First-principles data

Q: What does DFT (PBE) give for the (010) ordered Zr0.5Ti0.5WC2 surface [C2/m, monoclinic] (t_film = 7.8 Å)?
A: The calculated band-gap energy is 0.00 eV.